- IrSi [Pm-3m], (221) surface, another cut: r2SCAN (remark: perhaps lowered by a distortion) surface energy 0.07 J/m2
- rhombohedral BiFeO3 [R3c], (11-20) surface: r²SCAN+U surface energy 1.14 J/m2
- Co₂Ga₄Mn [P4/mmm, tetragonal], (1 1 1) slab: r2SCAN surface energy 1.50 J/m2
- Pb₂SSe [R3̄m, rhombohedral], (101̄4) slab: r²SCAN+rVV10 surface energy 0.38 J/m2
- calcium ferrite-type strontium indate, (4 1 0) slab: r2SCAN surface energy 1.26 J/m2
- ilmenite cadmium titanate [R3̄, rhombohedral], (0001) slab: r2SCAN surface energy 0.85 J/m2
- SrFeSbO5 [C2/c], (10-2) surface: r²SCAN+U surface energy 1.23 J/m2
- chalcopyrite magnesium germanium arsenide, (1 1 6) slab: r2SCAN surface energy 0.74 J/m2
- tetraarsenic trisulfide [Pnma, orthorhombic], (1 0 1) slab: r²SCAN+rVV10 surface energy 0.16 J/m2
- calcium ferrite-type CaAl₂O₄, (0 0 1) slab: r²SCAN+rVV10 surface energy 1.95 J/m2
- stannite copper zinc germanium selenide [I4̄2m, tetragonal], (1 1 1) slab: r2SCAN surface energy 0.49 J/m2
- Ni₅Sc₄Ti [P4/mmm, tetragonal], (1 0 5) slab, spin polarization neglected: r2SCAN surface energy 1.51 J/m2
- Al₃Mn₄V₂ [P3̄m1, trigonal], (011̄3) slab: r2SCAN surface energy 2.05 J/m2
- Ni(N2H5)2(SO4)2 [P-1], (010) surface: r²SCAN+rVV10 surface energy 0.46 J/m2
- CaGeNi₂Sb [I4mm, tetragonal], (0 0 1) slab, spin polarization neglected: r2SCAN surface energy 0.88 J/m2
- C₃NbTi₂ [Pnma, orthorhombic], (0 1 0) slab: r2SCAN surface energy 1.65 J/m2
- Ti3NbIn2N2 [P3m1], (10-11) surface: PBEsol surface energy 1.82 J/m2
- Ag₄O₄STe [P2₁3, cubic], (1 1 1) slab: r2SCAN (remark: may be polar) surface energy 0.50 J/m2
- Cl₂LiO₄Sb₃ [Amm2, orthorhombic], (1 1 3) slab: r2SCAN surface energy 0.43 J/m2
- CuFe₃Pd₄ [P4/mmm, tetragonal], (1 1 1) slab: r2SCAN surface energy 1.88 J/m2
- Co₂Ge₂La [I4/mmm, tetragonal], (1 0 5) slab: r2SCAN surface energy 1.23 J/m2
- AlCuTa [Amm2, orthorhombic], (0 1 1) slab: r2SCAN surface energy 2.39 J/m2
- Li2BeI4 [I-4], (121) surface: r²SCAN+rVV10 surface energy 0.27 J/m2
- AgCuZnGeTe4 [I-4], (102) surface: r2SCAN surface energy 0.33 J/m2
- C₂HfNb₂ [C2/c, monoclinic], (1 3 1) slab: r2SCAN surface energy 2.11 J/m2
- indium sulfide [R3̄c, rhombohedral], (0001) slab: r2SCAN surface energy 0.24 J/m2
- FePd4 [I4/m], (231) surface: r2SCAN surface energy 1.71 J/m2
- AgInI4 [I-4], (123) surface: r²SCAN+rVV10 surface energy 0.20 J/m2
- BiSc6S4 [Cmcm], (130) surface: r2SCAN surface energy 0.69 J/m2
- AgTe5 [Cmcm], (110) surface: r²SCAN+rVV10 surface energy 0.37 J/m2
- Nb₅Te₄ [I4/m, tetragonal], (1 1 0) slab: r2SCAN surface energy 0.36 J/m2
- Ba2H3Br [P-3m1], (10-11) surface: r2SCAN (remark: may be polar) surface energy 0.59 J/m2